DFT results

At the HSEsol level, SrCF (space group C2/m, no. 12) (biaxially strained by -3% in the (001) plane) shows a computed energy gap of 5.0 eV.

According to r2SCAN meta-GGA, PbCd2SnSe4 (space group Fmmm) has a formation energy per atom of -0.6 eV per atom.

According to LAK, Ta2O5 (space group C2/m) (-2.25% biaxial strain in the (010) plane, other dimensions held) has an electron effective mass m* of 0.74 m_0.

According to PBEsol+D3(BJ), CClSb (space group I4mm, no. 107) (at p = 1.5 GPa) has a volume of 27 A^3/atom.